Formula; Case; Method; Remark; Mean S-Ir ICOHP for added S bonded to 3 Ir [eV]; ICOBI bond index of the S–Ir bonds, averaged over added S with Ir coordination number 3
iridium (111) surface, bare before adsorption, with 11.8 × 10¹⁴ S atoms/cm² adsorbed; periodic surface cell, 0.76 nm² in area; r2SCAN+rVV10; "a rebuilt layer, which a real surface needn't reach; from a provisional projection"; -3.29; 0.52